formula, space group, case, method, remark, IP [eV]
MgZn2Te3, #119, "(100) surface, 10.9 Å film", WC, -, 5.36
GaAl2As3, #186, "(10-10) surface, 3.5 Å film", HSEsol, -, 6.07
CsTlO2, R-3m, "(11-20) surface, 7.1 Å film", GGA-PBEsol, -, 4.25
cubic NaO3Cl, -, "(001) surface, 9.9 Å film", GGA-PBEsol, -, 6.73
SnPtO4, -, sheet, HSE, -, 8.52
SrO2, -, "(100) film, about 10 Å thick, with Se for the outermost O", HSE, -, 5.73
ordered Sc0.75Ga0.25N, #12, "(010) surface, 7.8 Å film", HSE, -, 4.08
RbAu2PSe4, I222, "(010) surface, 8.0 Å film", GAM, -, 5.26
Tl2TiCl2Br4, #12, "(110) surface, 11.5 Å film", HSE, -, 7.36
Pb3S2I2, #12, "(001) surface, 16.2 Å film", r²SCAN, -, 5.71
NiO2F, C2221, "(110) surface, 4.0 Å film", HSE, -, 6.39
Mo3S3SeTe2, #8, "two-dimensional structure, 2 layers", DFT-LDA, doubtful, 4.39
ordered Mg0.5Zn0.5S, #156, "(11-20) surface, 7.8 Å film", r²SCAN, -, 6.55
ordered LaP0.5As0.5, #123, "(110) surface, 9.1 Å film", r²SCAN, -, 3.81
K2TlBr3, #71, "(100) surface, 9.3 Å film", BLYP, -, 5.01
SrInBF6, #1, "two-dimensional structure, 2 layers", DFT-LDA, doubtful, 7.51
BaSr4O5, C2/m, "(010) surface, 5.5 Å film", GGA-PBEsol, -, 2.83
LiCrSe2, -, "(11-20) film, about 7 Å thick ({110} on the underlying cubic axes)", r²SCAN, -, 4.96
InAl3P2Sb2, P3m1, "(11-20) surface, 4.2 Å film", SCAN+rVV10, -, 5.67
RhGaSe3, -, "neutral Se vacancy (next to 1 Ga and 3 Rh) in a sheet, 20-atom cell", DFT-LDA, doubtful, 5.40
MgZn3Se3Te, R3m, "(11-20) surface, 10.3 Å film", HSE, -, 6.00
Ba2TeH2, #139, "(101) surface, 12.4 Å film", GGA-PBEsol, -, 2.67
TlCuHfS3, #63, "(110) surface, 7.1 Å film", vdW-DF3-opt2, -, 5.23
double perovskite Sr2ScSbO6, #14, "(010) surface, 11.4 Å film", r²SCAN+rVV10, -, 6.34
LiAs, #14, "(001) surface, 9.4 Å film", HSE, -, 4.32
CsSnSbBr6, #149, "(11-20) surface, 11.2 Å film", vdW-DF-cx, -, 6.36
WSTe, -, "Mo incorporated on the W sublattice (Mo_W) (6-fold site) in a sheet, 1 in 12", HISS, -, 5.48
Y2SSe2, Immm, "(010) surface, 8.4 Å film", WC, -, 5.36
FeBi2F8, #12, "(010) surface, 3.7 Å film", HISS, -, 7.11
In2Se5, #87, "(100) surface, 10.9 Å film", HSE, -, 6.56
ordered In0.2Ga0.8Sb, #44, "(100) surface, 4.4 Å film", HSE, -, 5.21
RbLiZnO2, I-4m2, "(100) surface, 7.0 Å film", DFT-LDA, -, 4.45